First-principles data

With HSE06 ΔSCF on r2SCAN geometries, we obtain for a Zn atom (with a share of the trapped electrons; neighbours O at 2.03, 2.05 and 2.09 Å; nearest metal In at 2.57 Å; 2.01 Å from the defect) at an O vacancy holding one H (charge -1; as H on metal; the missing O was bonded to 3 In and 1 Zn; nearest metals In at 1.7 Å, Zn at 2.0 Å, In at 2.5 Å, In at 2.7 Å and In at 2.8 Å) in low-density amorphous InGaZnO4 (5.53 g/cm³) (remark: not checked against measurements; a learned potential made the glass; it may ionize in a larger cell; metals trap two of the electrons, and in HSE06 such forms are almost never as stable as charge +1; without the cell's charged background, about 0.2 eV higher per unit of positive charge) a ΔBE(Zn 2p) relative to the Zn mean in the defect-free film of 0.03 eV.